With GGA-PBE, we obtain for a two-dimensional (2D) nanosheet of SnSSe (keeping the WSSe lattice) a vacuum work function of 5.24 eV.

Calculations on a two-dimensional (2D) nanosheet of ZrSe$_2$ (keeping the VSe$_2$ lattice) with PBE+rVV10L yield a vacuum work function of 5.07 eV.